DFT results

H at an interstitial site in amorphous In-Ga-Zn oxide (In:Ga:Zn = 10:1:1 at. ratio), 177-atom sample no. 1, Fermi level at the conduction band minimum, against ½H2
functional: HSE06 (relaxed in HSE06)
remark: a learned potential made the glass; the activation energy is too high, to judge by measurements
lowest formation energy plus long-range migration barrier (charge +1): -0.12 eV

polar orthorhombic Hf0.5Zr0.5O2 (space group Pca2_1) with 3.12% of the cations replaced by Y and 3.12% by Ta, stress-free, one quasi-random Hf15Zr15YTaO64 cell, uniform polarization reversal with the polar and spacer layers swapping roles
functional: r2SCAN+rVV10
remark: another path to the same state is lower
volume per cation site (at the transition state): 35.86 Å³
calculated band gap (at the transition state): 4.64 eV

β-Ga2O3 (C2/m) with Cl on 1.67% of the O sites (9.5×10²⁰ cm⁻³), periodic array of neutral dopants, site beside 3 Ga (1 of them tetrahedral), at the undoped r2SCAN lattice, no spin-orbit coupling
functional: TASK on r2SCAN geometries
remark: the same calculation in HSE06 missed its lab check
optical effective mass along a (undoped host with as many electrons in rigid bands): 0.456 m_e
optical effective mass along b (undoped host with as many electrons in rigid bands): 0.433 m_e
optical effective mass normal to a and b (undoped host with as many electrons in rigid bands): 0.427 m_e

the reaction cyclo[C(CH3)(SiH3)CHCHCHCH]* → cyclo[C(CH3)(SiH2)CHCHCHCH]* + H* on Si-terminated PtSi(011) (axes b < a < c)
functional: r2SCAN+rVV10//rev-vdW-DF2
remark: not checked against measurements
reaction energy (each species adsorbed separately): -1.35 eV

H-terminated Si(100)-(2×1) (one H per dimer atom), band of the symmetric C-H stretch of CH3 bonded to N (4 modes per cell) at the reacting site after the step Si-H* + HfCp(NMe2)3 → Si-Hf(C5H5)(NMe2)2* + HNMe2, 1.2 nm² cell
functional: PBEsol
remark: the product may have lower forms
harmonic wavenumber (intensity-weighted mean): 2865 cm-1

NH3 adsorbed on bare TiSi2(001), Strukturbericht type C54, coverage 0.64 per nm², intact
functional: RPBE
remark: not checked against measurements; the thin slab distorts; the surface is metastable, as it has a lower form
adsorption energy (negative if bound): -0.85 eV

a-InZnO (In:Zn = 1:3), O atom (bonded to 4 Zn at 1.93 to 2.03 Å), defect-free, quenched sample 3
functional: r2SCAN with semicore states
remark: such values missed their lab check; a learned potential made the glass
quadrupole coupling C_Q of ¹⁷O: 2.66 MHz

monoclinic HfO2 (P21/c), interstitial Ni, charge +1, spin 1/2, about Ci symmetry, nucleus: Ni with 4 O at 1.98 to 1.99 Å and 2 Hf at 2.47 to 2.48 Å, part of the defect and with the most spin
functional: r2SCAN on HSE06 geometries
remark: not checked against measurements
quadrupole coupling eQVzz/h of ⁶¹Ni: -14.7 MHz

a-In–Ga–Zn–O with cation ratio In:Ga:Zn = 5:1:3, Zn atom (bonded to 4 O; 3.65 Å from the defect) at interstitial H (charge -1; as H on metal; nearest metals In at 1.8 Å, Ga at 2.0 Å, Ga at 2.6 Å, Zn at 2.8 Å and In at 3.4 Å)
functional: HSE06 on r2SCAN geometries
remark: such values missed their lab check; a learned potential made the glass; usually not the lowest form at this charge
quadrupole coupling C_Q of ⁶⁷Zn: 29.5 MHz

the Si adatom on Si-terminated fluorite CoSi2(111), ideal cut, lowest-energy termination
functional: r2SCAN
remark: not checked against measurements; its lowest form is Si on Co's site plus Co adatom; this ideal face wouldn't be stable in equilibrium
effective formation energy (against the bulk, stoichiometric crystal at 300 °C): -0.60 eV

interstitial O at the Σ3 (111)[1-10] symmetric tilt grain boundary in CsCl-type IrAl, one solute atom per 0.62 nm²
functional: PBEsol
remark: not checked against measurements; the fracture surfaces are metastable
Rice-Wang change in the work of separation per solute atom (negative if embrittling) (solute at its most stable site on either fracture surface): -1.00 eV

a free-standing (100) film of 6 cation layers cut from antipolar orthorhombic (Pbca) Hf0.5Zr0.5O2, indexed on a 10.0 × 5.2 × 5.1 Å cell, Hf and Zr in alternate planes, with 4 H2O taken up on each face per 27 Å² cell
functional: one-shot HSE06 on r2SCAN+rVV10 orbitals and geometries
remark: this method missed its lab check; some molecules are loosely bound and turn easily; sensitive to the arrangement of H; the k-mesh can miss a band edge
ionisation energy (from the bulk band edge, mean of both faces): 8.70 eV

amorphous InGaZnO4 generated with a cooling rate of 270 K/ps, Ga atom (with a share of the trapped electrons; neighbours O at 1.87, 1.93 and 2.06 Å; nearest metal In at 2.85 Å; 1.55 Å from the defect) at an O vacancy (charge 0; the missing O was bonded to 2 In, 1 Ga and 1 Zn; nearest metals Ga at 1.5 Å, Zn at 2.2 Å, In at 2.3 Å, In at 2.8 Å and Ga at 3.3 Å)
functional: LAK ΔSCF on r2SCAN geometries
remark: not checked against measurements; a learned potential made the glass
core-level Ga 2p binding-energy shift (relative to its element's mean in the defect-free film): -0.65 eV

(21-31) twin in hcp Ru doped with B at the boundary, one solute atom per 0.93 nm²
functional: r2SCAN
remark: not checked against measurements; the host has moments that may be an artifact
free-surface segregation energy from an interstitial site in bulk Ru (negative if bound) (solute left where the cleavage finds it): -1.80 eV

zinc-blende InP (#216), oxygen replacing phosphorus, neutral, 1 unpaired electron
functional: PBEsol (partly with r2SCAN force constants) + T-matrix and Boltzmann transport
remark: the same calculation in r2SCAN missed its lab check; leaves out scattering by the defect's spin or reorientation
threshold defect concentration (lowering the lattice thermal conductivity at 300 K by 10%): 1.9e+19 cm⁻³
threshold defect concentration (lowering the lattice thermal conductivity at 300 K by 50%): 3.2e+20 cm⁻³

zinc-blende GaAs (#216), migration of the nitrogen interstitial, path: the lowest for long-range travel, charge 0
functional: PBEsol
migration barrier: 0.92 eV

AlHI + H⁻ channel of DEA to gaseous AlH2I
functional: CCSD(T)//ωB97X-D3(BJ)
remark: not checked against measurements
thermochemical threshold energy at 0 K: 2.78 eV

gas-phase dissociative electron attachment e⁻ + MeSH → CH2SH + H⁻, parent molecule: methanethiol
functional: ωB97M-V//ωB97X-D3(BJ)
remark: not checked against measurements
thermochemical threshold energy at 0 K: 3.25 eV

near-interface oxygen vacancy in a-SiO2/a-InGaZnO4, structural model 2, 6.6 Å into the amorphous InGaZnO4 from interface 1, at a site bonded to 3 Ga + 1 In
functional: HISS
remark: one site in one model; a nearby site is lower; a lower state of another sort isn't counted; a lower structure may be missing; the same calculation in HSE06 missed its lab check
effective correlation energy U (charge +1): -0.72 eV

amorphous In-Ga-Zn oxide (In:Ga:Zn = 1:1:2), Ga atom (bonded to 4 O; 3.51 Å from the defect) at interstitial H (charge -1; as H on metal; nearest metals Zn at 1.7 Å, Zn at 1.9 Å, In at 2.2 Å, Zn at 2.7 Å and Ga at 3.5 Å)
functional: r2SCAN
remark: such values missed their lab check; a learned potential made the glass; usually not the lowest form at this charge
quadrupole coupling C_Q of ⁷¹Ga: 16.3 MHz
field-gradient asymmetry η: 0.28

clean molybdenum (110) versus OH-terminated amorphous SiO2 (4.1 OH/nm²), initial uptake of Mo(CO)6 after the inhibitor aniline (100 Pa; a full layer wherever it stays), precursor at 10 Pa
functional: transition-state theory on optB88-vdW//r2SCAN+rVV10 (no better than guessing on published processes)
remark: r2SCAN+rVV10 missed its lab check on sticking probabilities; first steps on ideal surfaces, not a film's selectivity; one patch of a glass that a learned potential made; the slab has a lower form; this approach missed its lab check on selectivity; uptake on Mo(110) may be too low
log10 of the uptake rate on Mo(110) over that on SiO2 (150 °C): -10.8
log10 of the uptake rate on Mo(110) over that on SiO2 (250 °C): -9.4
log10 of the uptake rate on Mo(110) over that on SiO2 (350 °C): -8.4

Ta(NMe2)5 adsorbed on 4H-SiC(0001), with one H on each top Si atom, coverage 1.02 per nm², intact
functional: RPBE-D3//r2SCAN+rVV10
remark: not checked against measurements
adsorption energy (negative if bound): -0.71 eV

Al (#225), in tension along [100], other stresses relaxed
functional: r2SCAN
true tensile stress (at 15% tensile strain): 11.2 GPa
true tensile stress (at 17.5% tensile strain): 12.2 GPa

a-In–Ga–Zn–O with cation ratio In:Ga:Zn = 2:3:1, In atom (bonded to 5 O and 1 H; to 5 O without the defect; 2.06 Å from the defect) at interstitial H (charge -1; as H on metal; nearest metals In at 1.8 Å, In at 2.1 Å, Ga at 2.9 Å, In at 3.0 Å and Ga at 3.4 Å)
functional: LAK on r2SCAN geometries
remark: such values missed their lab check, which had only other elements; a learned potential made the glass; usually not the lowest form at this charge
quadrupole coupling C_Q of ¹¹⁵In: -238 MHz

amorphous Al2O3 with 7.2 OH per nm², reacted F2 (split into 2 × F (on Al)), coverage 0.90 per nm²
functional: r2SCAN on r2SCAN+rVV10 geometries
remark: one small patch, and a learned potential made the glass; the surface is metastable, as it has a lower form; other products may be lower
shift of the vacuum level by the adsorbate (relative to the adsorbate-free surface): 0.42 eV

CuAl2 (#140), randomly placed interstitial H atoms, 6.2 per 100 lattice sites
functional: PBEsol
shortest distance from H to the nearest H: 2.18 Å
shortest distance from H to the nearest Cu: 3.05 Å
shortest distance from H to the nearest Al: 1.66 Å
shortest distance from Cu to the nearest Cu: 2.43 Å
shortest distance from Cu to the nearest Al: 2.46 Å
shortest distance from Al to the nearest Al: 2.66 Å

a-In–Ga–Zn–O with cation ratio In:Ga:Zn = 1:4:1, In atom (neighbours O at 2.05, 2.05, 2.16, 2.19, 2.20 and 2.56 Å; nearest metal Ga at 3.02 Å; 4.53 Å from the defect) at an O vacancy (charge +1; the missing O was bonded to 2 Ga; nearest metals Ga at 1.9 Å, Ga at 2.4 Å, Zn at 2.7 Å, Ga at 2.9 Å and Zn at 3.0 Å)
functional: r2SCAN
remark: a learned potential made the glass; this form is never the stable one in HSE06
net s spin on the atom (in its PAW sphere): 0.004 electrons
net p spin on the atom (in its PAW sphere): 0.000 electrons
net d spin on the atom (in its PAW sphere): 0.001 electrons

reaction Ti(N(CH3)2)2(NH2)(Cp)* → Ti(N(CH3)2)2Cp(NH)* + H* on N/Ti-terminated TiN(100)
functional: optB88-vdW//rev-vdW-DF2
remark: this method puts whole depositions too far uphill
reaction energy (each species adsorbed separately): 0.33 eV

amorphous SiO2 with 4.1 Si-CH3 groups/nm², O atom (in C11H20O2; bonded to C, and to Si of the surface; accepting an H bond from O) of reacted 2,2,6,6-tetramethyl-3,5-heptanedione (enol) (turned into C12H23O2 (with CH3 from the slab, on Si)), coverage 0.34 per nm²
functional: r2SCAN ΔSCF on r2SCAN+rVV10 geometries
remark: not checked against measurements; one small patch, and a learned potential made the glass; other products may be lower
core-level O 1s binding-energy shift (relative to O bonded to C in gaseous Hthd): 0.15 eV
initial-state part of the O 1s shift (relative to O bonded to C in gaseous Hthd): 0.52 eV
final-state (screening) part of the O 1s shift (relative to O bonded to C in gaseous Hthd): -0.37 eV

the gas-phase dissociative ionization e⁻ + MgH → Mg⁺ + H + 2 e⁻
functional: PBE0-D3(BJ)//ωB97X-D3(BJ)
remark: not checked against measurements
thermochemical threshold energy at 0 K: 8.88 eV

the reaction BH2N(C(CH3)(NCH3))(CH3)* → BHN(C(CH3)(NCH3))(CH3)* + H* on Cu(111)
functional: r2SCAN+rVV10//rev-vdW-DF2
remark: not checked against measurements
reaction energy (each species adsorbed separately): 0.39 eV

monoclinic (P21/c) Hf0.5Zr0.5O2 with uncompensated vacancies on 3.12% of the O sites, clamped to the polar phase's (111) plane at 0% biaxial strain, in its own lowest orientation, one quasi-random Hf16Zr16O62 cell
functional: r2SCAN+rVV10
remark: not checked against measurements; the monoclinic phase is strongly distorted
mean static permittivity (at fixed strain): 27.4
static permittivity normal to the film (at fixed strain, with its long axis at about 55° to the film's normal, its twofold axis at about 55° to the film's normal and the normal within its acute angle): 21.9
mean optical permittivity: 5.10
lowest principal static permittivity (at fixed strain): 16.6
middle principal static permittivity (at fixed strain): 23.8
highest principal static permittivity (at fixed strain): 42.0